DFT results

Formula; Space group; Case; Theory; Average DOS within approximately ±0.4 eV of the Fermi level [states/eV per atom]; Spin polarization near the Fermi level [%]; Highest spin moment of any atom [μB]
CoPt4; I4/mmm; neutral Pt-on-Co antisite, 25-atom cell; r2SCAN; 1.088; -20.28; 2.247